First-principles data

When witherite (BaCO3) [Pnma, #62] is calculated with r2SCAN, the electron density-of-states effective mass is 0.93 m0, the N_C (300 K) is 2.3e+19 per cm³, the energy difference between the first and second conduction bands is 0.65 eV, the hole effective mass is 3.6 m0, the hole DOS effective mass is 6.7 m0 and the VB effective density of states at room temperature is 4.3e+20 per cm³.